Computed values

We ran r2SCAN on double perovskite CaIrO6Sr2 and found that its hole effective mass along the b axis is 2.2 m₀, its effective hole mass along a direction 2° from the a axis is 2.7 m₀ and its m* of holes at 2° from the normal to (001) is 39 m₀.

We ran r2SCAN on F9K3LiZn2 (space group P-3m1) and found that its magnetization M is 0.1 μB per atom.